Calculated properties

| Compound | Symmetry | Case | Functional | Remark | Surface energy [J/m²] |
|---|---|---|---|---|---|
| (001)-oriented NaCl-type cadmium selenide surface | - | film thickness 17.2 Å | PET-OMAD-S (machine-learned potential) | - | 0.29 |
| PtNi5 | Pmmm | (110) surface, 8.4 Å film | PET-OMat-S (machine-learned potential) | - | 1.84 |
| (10-10)-oriented HfNbC2 surface | R-3m, no. 166 | film thickness 5.5 Å | PET-OMAD-S (machine-learned potential) | - | 3.77 |
| (11-20)-oriented Al2CTe surface | R3m, no. 160 | film thickness 5.4 Å | DFT (PBEsol) | - | 0.81 |
| (11-20)-oriented CoNiCu surface | P3m1, no. 156 | film thickness 6.2 Å | EAM (force field) | - | 2.00 |
| PdNi2 | P-3m1 | (10-10) surface, 11.4 Å film | DFT (r2SCAN) | doubtful: it includes the strain energy of another functional's geometry | 1.86 |
| w-BN | P63mc | (10-10) surface, 6.6 Å film | DFT (PBE) | - | -0.67 |
| (10-10)-oriented AuInO2 surface | R-3m, no. 166 | film thickness 3.8 Å | SevenNet-l3i5 (machine-learned potential) | - | 1.00 |
| (110)-oriented Ti2HfCN2 surface | I4/mmm, no. 139 | film thickness 6.6 Å | revPBE | doubtful: it includes the strain energy of another functional's geometry | 1.17 |
| InGaNAs | P3m1 | (11-20) surface, 7.5 Å film | DFT (PBEsol) | - | 0.53 |
| (11-20)-oriented Na2ClBr surface | R-3m, no. 166 | film thickness 8.0 Å | DFT-LDA | - | 0.39 |
| (111)-oriented fluorite-type cobalt disilicide surface | - | film thickness 18.4 Å | DFT (PBEsol) | - | 1.75 |